Simulation summary

## ZnSnBiSb [R3m, no. 160]
r²SCAN+rVV10 results
quadrupole splitting of ¹¹⁹Sn: 0.71 mm/s

## BaRu4Sn6 [I-42m, no. 121]
r²SCAN+rVV10 results
quadrupole splitting of ¹¹⁹Sn: 2.37 mm/s